{"formula": "Y10Rh3Pd27", "sg": "I4", "xc": "DFT (r2SCAN)", "formation energy [eV/atom]": -0.8}
{"formula": "B2TeO6", "sg": "P-1", "xc": "r²SCAN+D4", "formation energy [eV/atom]": -1.8}
{"formula": "LuTc2 Laves phase", "xc": "DFT (r2SCAN)", "formation energy [eV/atom]": -0.3}
{"formula": "WC-type ruthenium carbide", "case": "treated as non-magnetic", "xc": "DFT (r2SCAN)", "formation energy [eV/atom]": 0.6}
{"formula": "CaZn4Se5", "sg": "P213", "xc": "r²SCAN+rVV10", "formation energy [eV/atom]": -1.0}